Computed values

## ZrAl6 (C2/m), on the lattice of TiAl6
HSE06 hybrid DFT results
electronic density of states near the Fermi level (within about 0.2 eV): 0.457 states/eV per atom